Simulation summary

We ran PBEsol on the (001) surface of IrCoGeSi (space group P21) (9.4 Å film) and found that its γ_surf is 1.66 J m-2. We ran TPSS on ZrSnS4 (space group Imma) and found that its harmonic mean of the directional hole effective masses is 0.627 m_0. We ran PBEsol on the (11-20) face of LiNbO3-type MgSiO3 (4.9-Å-thick slab) and found that its ionization energy is 6.43 eV. When the (10-10) face of HfN (space group P63/mmc) (8.2-Å-thick slab) is calculated with PBE, the average distance from each atom to its closest neighbor is 2.216 Å, the geometric slab thickness excluding atomic radii is 6.830 Å and the separation of the closest pair of atoms is 2.180 Å.